Calculated properties

With r2SCAN, with independent particles, we obtain for half-Heusler CaAuBi (gap: HSE06, wavelength: 193, period: 100, width: 30, height: 150) a n_film(193 nm) of 1.21 and a film extinction coefficient at 193 nm of 2.24.

With PBEsol, with independent particles, we obtain for alpha-Rh2As (gap: HSE06, wavelength: 193, period: 100, width: 30, height: 150) a n_film(193 nm) of 1.39 and a film extinction coefficient at 193 nm of 1.46.

With r2SCAN+U, with independent particles, we obtain for Cu5V2O10 in P21/c (gap: own, wavelength: 193, period: 100, width: 30, height: 150) a n_film(193 nm) of 1.55 and a film extinction coefficient at 193 nm of 1.13.

With r2SCAN, with independent particles, we obtain for Sc2SiI2 in R-3m, rhombohedral (gap: own, wavelength: 193, period: 100, width: 30, height: 150) a n_film(193 nm) of 1.79 and a film extinction coefficient at 193 nm of 0.99.

With r2SCAN with the gap of G0W0@r2SCAN, with independent particles, we obtain for Ca3Ti2O7 in Cmcm, orthorhombic (gap: G0W0, wavelength: 193, period: 100, width: 30, height: 150) a n_film(193 nm) of 2.48 and a film extinction coefficient at 193 nm of 1.29.

With r2SCAN with the gap of G0W0@r2SCAN, with independent particles, we obtain for SrThN2 in R-3m (gap: G0W0, wavelength: 193, period: 100, width: 30, height: 150) a n_film(193 nm) of 2.39 and a film extinction coefficient at 193 nm of 1.32.

Calculations on Ca3Rh4Ga4 in I-43m, cubic (gap: HSE06, wavelength: 193, period: 100, width: 30, height: 150) with PBEsol, with independent particles yield a n_film(193 nm) of 1.31 and a film extinction coefficient at 193 nm of 1.57.

Calculations on Hf5GaSn3 in P63/mcm (gap: HSE06, wavelength: 193, period: 100, width: 30, height: 150) with PBEsol, with independent particles yield a n_film(193 nm) of 1.66 and a film extinction coefficient at 193 nm of 2.61.

Calculations on LiMnVO4 in Cmcm, orthorhombic (gap: HSE06, wavelength: 193, period: 100, width: 30, height: 200) with r2SCAN+U with the gap of HSE06, with independent particles yield a n_film(193 nm) of 2.16 and a film extinction coefficient at 193 nm of 0.97.

With PBEsol, with independent particles, we obtain for Ti3Ni13 in P4/mmm (gap: HSE06, wavelength: 193, period: 100, width: 30, height: 150) a n_film(193 nm) of 0.90 and a film extinction coefficient at 193 nm of 1.94.

With r2SCAN with the gap of HSE06, with independent particles, we obtain for ZnRuO4 in P2/c (gap: HSE06, wavelength: 193, period: 100, width: 30, height: 100) a n_film(193 nm) of 2.18 and a film extinction coefficient at 193 nm of 1.19.

Calculations on Nd3AsSe2 in Immm (gap: HSE06, wavelength: 193, period: 100, width: 30, height: 150) with r2SCAN+rVV10, with independent particles yield a n_film(193 nm) of 2.08 and a film extinction coefficient at 193 nm of 2.02.